Calculations on As_Ga near the interface of Al2O3-capped, cation-terminated In0.5Ga0.5As(001) (9.3 Å into the In0.5Ga0.5As from interface 2, the lower cation-terminated (001) face of In0.5Ga0.5As against Al2O3) with HISS (remark: one site in one model; the same calculation in HSE06 missed its lab check) yield a defect transition level (+2/+1) above EV of In0.5Ga0.5As of 0.28 eV and a defect transition level (+1/0) above EV of In0.5Ga0.5As of 0.62 eV.
With HISS, we obtain for V_As near the In0.5Al0.5As/In0.5Ga0.5As(001) interface, with the In0.5Al0.5As pseudomorphic (8.1 Å into the In0.5Al0.5As from interface 2, at a site bonded to 2 Al + 2 In) (remark: one site in one model; one charge is only metastable; the same calculation in HSE06 missed its lab check) a defect transition level (+1/0) above EV of In0.5Ga0.5As of 1.08 eV, a defect transition level (+1/-1) above EV of In0.5Ga0.5As of 1.03 eV and a defect transition level (0/-1) above EV of In0.5Ga0.5As of 0.99 eV.
With HISS, we obtain for Ga vacancy point defect near the junction of InP(001) and In0.5Ga0.5As lattice-coherent with it in the plane (2.3 Å into the In0.5Ga0.5As from interface 1, at a site bonded to 4 As) (remark: one site in one model; one charge is only metastable; the defect moves or rebonds away from this site; not converged with the cell's size; the same calculation in HSE06 missed its lab check) a defect transition level (+2/+1) above EV of In0.5Ga0.5As of -0.32 eV, a defect transition level (+1/0) above EV of In0.5Ga0.5As of 0.85 eV and a defect transition level (0/-1) above EV of In0.5Ga0.5As of 0.98 eV.